{"formula": "bare Pnma-NiSi(010) (shortest cell edge along b)", "case": "surface Si atom (bonded to 4 Ni and Si, and to O of the adsorbate; 0.1 Å above the adsorbate-free surface's top heavy atom) beside reacted SOCl2 (split into OS (on Ni and Si) and 2 × Cl (on Si)), coverage 0.89 × 10¹⁴ cm⁻²", "xc": "RPBE ΔSCF on r²SCAN+rVV10 geometries", "remark": "its lab check passed, but had no case like this; the thin slab distorts; the surface is metastable, as it has a lower form; other products may be lower", "core-level Si 2p3/2 binding energy (from the Fermi level, calibrated to one measured line) [eV]": 99.79, "core-level Si 2p3/2 binding-energy shift (relative to the substrate's own line) [eV]": 0.11}
{"formula": "F/Si(100)-(2×1) (1 ML, one F per dimer atom)", "case": "surface Si atom (bonded to F and 2 Si, and to O of the adsorbate; 1.4 Å below the adsorbate-free surface's top heavy atom; Si-F 1.61 Å, Si-Si 2.36 Å, Si-adsorbate O 1.61 Å) beside reacted H2O2 (split into 2 × OH (on Si)), coverage 0.85 × 10¹⁴ cm⁻²", "xc": "HSE06 ΔSCF on r²SCAN+rVV10 geometries", "remark": "other products may be lower", "core-level Si 2p3/2 binding energy (from the vacuum level of the adsorbate-free surface, calibrated to one measured line) [eV]": 107.47, "core-level Si 2p3/2 binding-energy shift (relative to the substrate's own line) [eV]": 1.74}